{"formula": "one Ga atom filling a single Ir vacancy 0.8 Å beneath the Si-terminated (011) facet of IrSi", "case": "lattice parameters b < a < c, Ga moves off the lattice site on relaxation", "xc": "r2SCAN+rVV10 on rescaled rev-vdW-DF2 geometries", "remark": "the same calculation in rev-vdW-DF2 missed its lab check on pure metals; reference state: a whole plane shifted sideways, so it may depend on the slab's size", "E_seg (vs. equivalent site 3.5 Å deep, negative when this site is preferred) [eV]": -0.40}
{"formula": "Au", "sg": "Fm-3m", "case": "As on Au's site at the top of the slip by 1/6[11-2] on (111)", "xc": "RPBE on r2SCAN geometries", "remark": "not checked against measurements", "segregation energy at the site closest to the fault plane (negative = bound) [eV]": -0.041}
{"formula": "scandium trialuminide (Al₃Sc)", "sg": "Pm3̄m, cubic", "case": "gallium on the aluminum sublattice at an SISF on (111), one half-crystal displaced by 1/3[1̄1̄2] relative to the other", "xc": "RPBE on r2SCAN geometries", "remark": "not checked against measurements", "segregation energy at the site closest to the fault plane (negative = bound) [eV]": -0.010}
{"formula": "gallium monoarsenide (GaAs)", "sg": "F4̄3m, cubic", "case": "nitrogen replacing arsenic at the intrinsic stacking fault on the (111) plane, in the q = 0 charge state", "xc": "HSE06 on r2SCAN geometries (VASP)", "remark": "not checked against measurements", "segregation energy at the site closest to the fault plane (negative = bound) [eV]": 0.018, "E_seg at the most stable site near the fault, negative for binding [eV]": 0.009}
{"formula": "Rh", "sg": "Fm-3m", "case": "Ta on Rh's site at the coherent twin boundary on (111)", "xc": "PBEsol on r2SCAN geometries", "remark": "not checked against measurements", "segregation energy at the site closest to the fault plane (negative = bound) [eV]": -0.050, "E_seg at the most stable site near the fault, negative for binding [eV]": -0.116}
{"formula": "zinc telluride (ZnTe)", "sg": "F4̄3m, cubic", "case": "N replacing Te at the coherent twin interface with (111) twin plane, ortho-twin, in the -1 charge state", "xc": "HSE06 on r2SCAN geometries", "remark": "not checked against measurements", "dopant segregation energy at the site closest to the fault plane, taken from the side of the polar fault with the lower dopant energy, negative values meaning segregation is favored [eV]": 0.028, "minimum segregation energy over sites near the planar fault, for the side of the polar fault on which the defect has the lower energy, negative if bound to the fault [eV]": 0.005}
{"formula": "elemental ruthenium (Ru)", "sg": "P6₃/mmc, hexagonal", "case": "Y replacing Ru at the coherent twin interface with (101̄2) twin plane", "xc": "PBEsol on r2SCAN geometries", "remark": "not checked against measurements; the reference site may not be converged", "segregation energy E_seg at the fault-plane site with the smaller atomic volume, negative if segregation is favourable [eV]": 0.374, "E_seg at the most stable site near the fault, negative for binding [eV]": -1.499}
{"formula": "one F atom filling a single Ni vacancy 1.4 Å beneath the Al-terminated (100) facet of NiAl", "case": "F displaced from the lattice site after relaxation", "xc": "BEEF-vdW on rescaled rev-vdW-DF2 geometries", "remark": "the same calculation in rev-vdW-DF2 missed its lab check on pure metals; metastable, as the impurity lies over 1 eV lower away from the site", "E_seg (vs. equivalent site 4.3 Å deep, negative when this site is preferred) [eV]": -0.17}
{"formula": "columbium (Nb)", "sg": "Im3̄m, cubic", "case": "P substituting for Nb at the unstable stacking fault for 1/2[11̄1] slip on (110)", "xc": "PBEsol on r2SCAN geometries", "remark": "not checked against measurements", "segregation energy at the site closest to the fault plane (negative = bound) [eV]": -0.440}
{"formula": "single N-for-Si substitution 3.0 Å under the mixed Co–Si termination of CoSi(100)", "case": "N displaced from the lattice site after relaxation", "xc": "rev-vdW-DF2", "remark": "this method missed its lab check on pure metals; run without spin, though it may be magnetic", "E_seg (vs. equivalent site 4.4 Å deep, negative when this site is preferred) [eV]": -0.36}
{"formula": "aluminium (Al)", "sg": "Fm3̄m, cubic", "case": "lanthanum replacing aluminum at the intrinsic stacking fault on the (111) plane", "xc": "PBEsol on rescaled r2SCAN geometries (VASP)", "remark": "not checked against measurements", "segregation energy at the site closest to the fault plane (negative = bound) [eV]": -0.417}
{"formula": "GaN", "sg": "P63mc", "case": "interstitial Na at the inversion domain boundary of the type IDB* on (10-10), charge +1", "xc": "PBEsol on r2SCAN geometries", "remark": "not checked against measurements", "segregation energy for the most stable site in the planar fault, with negative values meaning binding [eV]": -1.123}